Simulation summary

formula  case  method  remark  result
Ga-Zn-O in the amorphous phase (Ga:Zn at. ratio 1:2)  Zn atom (bonded to 4 O at 1.91 to 2.10 Å), no defects, quench #2  HSE06 on r2SCAN geometries  such values missed their lab check; a learned potential made the glass; the sign means little, as η is near 1  quadrupole coupling C_Q of ⁶⁷Zn -22.9 MHz
wurtzite GaN co-doped with Ca (12.5% of cation sites) and Ti (12.5% of cation sites)  single-domain, fully relaxed Ga$_{36}$Ca$_6$Ti$_6$N$_{48}$ supercell, one special quasi-random structure  PBEsol  not checked against measurements  piezoelectric constant e33 1.13 C/m²; piezoelectric constant e31 -0.37 C/m²; piezoelectric constant e15 -0.26 C/m²; piezoelectric constant e31,f of a clamped film -0.83 C/m²